formula  space group  case  functional  remark  result
In8P2SnAs5  P2  middle one of the dopant pairs  DFT-PBEsol  -  E_int of the pair (< 0 for attraction) -0.036 eV
Sc2V2GeSi  P4mm  Ga(Ge) center, substitution level 1/4  DFT-r2SCAN  -  DOS near EF (about ±0.4 eV) 0.656 states/eV per atom; spin polarization P close to the Fermi level 15.44 %; total magnetization of the cell 4.067 μB; maximum spin magnetic moment on a single atom 0.247 μB
InGa4AsSb4  Imm2  -  BEEF-vdW  -  calculated bandgap energy 0.00 eV
Al2B5N5As2  R3m  -  DFT-r2SCAN  doubtful: it includes the strain energy of another functional's geometry  E_f -0.47 eV/atom
Cd2Zn2S3Te  R3m  (11-20) facet, 8.1 Å thick film  N12-SX  -  calculated bandgap energy 2.53 eV
Pt4Ag  C2/m  -  DFT-r2SCAN  -  a-axis lattice constant 4.799 Å; unit cell dimension b 2.766 Å; cell length c 11.84 Å; density 18.94 g/cm^3; mean NN distance 2.766 Å; avg. distance from Ag to its 12 NNs 2.820 Å
MoPt  P4/mmm  (101) facet, 6.8 Å thick film  DFT-r2SCAN  -  DOS near EF (about ±0.2 eV) 1.075 states/eV per atom
BaCdAsF  P4/nmm  (100) facet, 8.8 Å thick film  DFT-HSE06  -  E_vac − E_VBM 3.93 eV
Cd2ZnS2Te  Imm2  (100) facet, 4.1 Å thick film  DFT-HSE06  -  calculated Eg (direct) 2.781 eV
LaPt2Ag3  P6/mmm  Ag(Pt)⁰ center, 36-atom supercell, elemental reference states  r2SCAN+D3(BJ)+SOC  doubtful: it includes the strain energy of another functional's geometry  formation energy E_f 0.46 eV
BiSO3F  P21/m  (110) facet, 7.6 Å thick film  DFT-r2SCAN  -  surface energy σ 0.31 J m-2
Ag3Te  P63/mmc  (0001) facet, 4.7 Å thick film  mBEEF  -  E_vac − E_VBM 4.26 eV